Simulation summary

MACE-MPA-0 (machine-learned potential) gives W<sub>2</sub>NbTaS<sub>4</sub>Se<sub>4</sub> [No. 187] (remark: doubtful: it includes the strain energy of another functional's geometry) a formation energy per atom of -0.77 eV/atom.
SCAN gives Sn2GeSiTe8 [P-42m] (remark: doubtful: it includes the strain energy of another functional's geometry) a formation energy per atom of 0.13 eV/atom.
DFT (PBEsol) gives Sn<sub>2</sub>CuCo [No. 164] a formation energy per atom of -0.08 eV/atom.
DFT (PBEsol) gives HfMnCu<sub>2</sub>S<sub>4</sub> [No. 121] (remark: not the ground state) a formation energy per atom of -0.74 eV/atom.
DFT-LDA gives Sr2HfTiO6 [Pmm2] (remark: doubtful: it includes the strain energy of another functional's geometry) a formation energy per atom of -3.61 eV/atom.
r2SCAN meta-GGA predicts that GeZnO2 [P3m1] (remark: doubtful: it includes the strain energy of another functional's geometry) has a formation energy per atom of -1.10 eV/atom.
DFT (PBE) gives Co<sub>4</sub>MgO<sub>5</sub> [No. 160] a formation energy per atom of -1.07 eV/atom.
optB88-vdW gives SrVSb2 [I4/mmm] (remark: not the ground state; doubtful: it includes the strain energy of another functional's geometry) a formation energy per atom of -0.44 eV/atom.